First-principles data

Compound, Symmetry, Theory, Calculated band gap with SOC [eV]
Sc4Te4Se, No. 12, HSE, 0.00
SnNi3Li4O8, No. 12, HSE, 1.73